First-principles data

adsorbed SiH3SiH2 on Mo(321) with preadsorbed F at 10.8 atoms/nm², supercell area of 1.11 nm²; rev-vdW-DF2 (remark: an adsorbed state may be short-lived); shortest bond from adsorbate Si to surface Mo: 2.58 Å; shortest bond from adsorbate H to surface Mo: 1.84 Å; longest Si-H bond length within the adsorbate: 1.72 Å; Si-Si bond length within the adsorbate: 2.38 Å
GaN(0001) with every outermost Ga singly capped (NH2:NH3 = 3:1), following NH2 → Cl ligand exchange at 5.7 nm⁻², 1.05 nm² supercell; HSE06//r2SCAN+rVV10 (remark: the polar slab has an unscreened field); shift of the vacuum level from the unmodified surface (against the potential deep in the slab): 1.35 eV
amorphous InGaZnO4 with 6.9 OH per nm², band of the O-H stretch of hydrogen-bonded OH bonded to Ga and In (one mode per cell) at the reacting site before the step O-H* + HfCl4 → O-HfCl3* + HCl, 1.2 nm² cell; DFT (PBEsol) (remark: not checked against measurements; one small patch, and a learned potential made the glass); infrared intensity (per cell, field normal to the surface): 8.9 km/mol
isolated Rh atom adsorbed at the B-type ledge of Pd(111) (triangular microfacet geometry); transition-state theory on RPBE with PBEsol's prefactor (remark: the same calculation in r2SCAN+rVV10 missed its lab check on barriers; the adatom is metastable, as it's lower once it enters or rearranges the surface; the slab's magnetism may be an artefact); rate per path of descending the step by a hop (25 °C): 99 s⁻¹; rate per path of descending the step by a hop (100 °C): 12000 s⁻¹; rate per path of descending the step by a hop (250 °C): 2.7e+06 s⁻¹; rate per path of descending the step by a hop (400 °C): 5.6e+07 s⁻¹
polar o-Hf0.5Zr0.5O2 co-doped with cation-site Y (6.25%) and anion-site Cl (3.12%), σ = 0, single SQS configuration, Hf15Zr15Y2O62Cl2; r2SCAN+rVV10; mean Bader charge of Y: 2.26 e; mean Bader charge of Hf: 2.72 e; mean Bader charge of Zr: 2.68 e; mean Bader charge of O: -1.36 e; mean Bader charge of Cl: -0.69 e
Hf0.5Zr0.5O2 (polar orthorhombic Pca2₁) doped with Sc on 12.5% of the cation sublattice and charge-balanced by vacancies on 3.12% of O sites, ε = +2% (biaxial), (001) film, Hf14Zr14Sc4O62 SQS supercell, uniform P reversal, oxygen moving across the cation planes via a Pbcm structure; DFT-LDA (remark: the same calculation in r2SCAN+rVV10 missed its lab check; real films switch at far lower fields); intrinsic coercive field from the path's steepest slope (forward): 18.2 MV/cm; intrinsic coercive field from the path's steepest slope (backward): 17.7 MV/cm
glassy Hf2Si2O5N2, reaction Si-N + H2 → Si-H + H-N of one molecule with one Si-N bond, minimum over the sampled bonds of this type; r2SCAN+rVV10 (remark: barely checked against measurements; a learned potential made the glass; probably about 0.2 eV too low, to judge by coupled cluster on molecules; the search is unsure in glasses with a metal; the attacked bond doesn't fully break; a higher saddle may lie on the way); transition-state energy (relative to the free gas and the empty glass): 1.34 eV
short-circuited Mo(110)/wurtzite Al0.67Sc0.33N(0001)/Mo(110) capacitor, 8 cation planes thick, ordered alloy with zigzag chains of the rarer cation, bcc Mo strained to fit the film, abrupt single-domain model, with 1/3 N added for each outermost cation at its top interface, polarized toward the top interface; LDA on r2SCAN+rVV10 geometries (remark: not checked against measurements; includes any change in the interface's reconstruction); energy change from the stoichiometric interface (relative to N2 at 0 K, uncorrected): -2.36 eV per N added
hexagonal CSi [P6_3mc, No. 186], substitutional Ge on the Si site at the C core of the basal 30° Shockley partial dislocation, 4H polytype, Burgers vector 1/3⟨1-100⟩, line along ⟨11-20⟩, glide plane (0001), core structure: glide set, with its core atoms paired along the line, one defect per 12.3 Å of line; DFT (r2SCAN) (remark: this method missed its lab check in Si); binding energy to the dislocation (positive if they attract, Fermi level 0.44 eV above the valence band): 0.26 eV; binding energy to the dislocation (positive if they attract, Fermi level 1.85 eV above the valence band): 0.37 eV
hexagonal NTa [P-62m, No. 189], migration of the cobalt interstitial; DFT (r2SCAN); Bader charge of Co (at the transition state): -0.19 e; magnetic moment of Co (at the transition state): 0 μB; relaxation volume (at the transition state): 13.2 Å³; shortest Co-N distance (at the transition state): 1.88 Å; shortest Co-Ta distance (at the transition state): 2.06 Å
diamond-cubic Ge [Fd-3m], In on Ge's site next to N on Ge's site, at the measured lattice, charge -1, spin 1/2, about C3v symmetry, nucleus: Ge with 4 Ge at 2.45 to 2.46 Å, 8.27 Å from the atom with the most spin, mean of 6 alike; hybrid DFT (HSE06) (remark: the cell is far too small for this state; sensitive to the k-mesh; the isotropic part lacks core polarization); isotropic ⁷³Ge hyperfine coupling a: -13.8 MHz; axial ⁷³Ge hyperfine coupling b (A∥ = a + 2b): -0.27 MHz
clean (100)-oriented TiN surface, C atom (bonded to H, 2 C and Hf; one of 5 alike) of intact adsorbed HfCp(NMe2)3, coverage = 0.86/nm2; r2SCAN ΔSCF on r2SCAN+rVV10 geometries (remark: not checked against measurements); initial-state part of the C 1s shift (relative to C bonded to H, 2 C and Hf in gaseous HfCp(NMe2)3, after adding the adsorbate-free surface's work function): 0.16 eV
vacancy-compensated Sr-doped HfO2 in the antipolar Pbca structure, 6.25% Sr on cation sites, 3.12% V_O on O sites, epitaxially strained to the (111) plane of the polar phase at 0% biaxial strain, in its own lowest-energy orientation, single Hf30Sr2O62 SQS; DFT-LDA (remark: not checked against measurements); shortest edge of the pseudocubic cell: 4.980 Å; middle edge of the pseudocubic cell: 5.073 Å; longest edge of the pseudocubic cell: 5.200 Å
a free-standing (110) film of 6 cation layers cut from tetragonal (P42/nmc) ZrO2, indexed on a 3.6 × 3.6 × 5.2 Å cell, with 1 × (3 O replaced by 2 N) on each face per 26 Å² cell; HSE06 on r2SCAN+rVV10 geometries (remark: not checked against measurements; it may have no barrier to the lower form; only metastable; the k-mesh can miss a band edge); electron affinity (from the bulk band edge, mean of both faces): 3.33 eV
cubic Ni3Si [Pm-3m, No. 221], migration of the beryllium interstitial; PBEsol on r2SCAN geometries (remark: not checked against measurements); migration barrier (within the (001) plane): 0.76 eV; migration barrier (in all three dimensions): 0.76 eV; solution energy at the highest saddle (against bulk Be): 3.07 eV
(001)-oriented Si0.5Ge0.5 (2×1 surface, H-capped apart from the active site), band of the Si-Ge stretch of GeH3 bonded to Si (mixed with the motion of the slab's own bonds; 2 modes per cell) at the reacting site after the step Ge2H6(g) → GeH3* + GeH3* (at the two atoms of one dimer (bare Si and bare Si)), 2.5 nm² surface cell; r2SCAN+rVV10 (remark: the product may have lower forms); harmonic wavenumber (intensity-weighted mean): 414 cm-1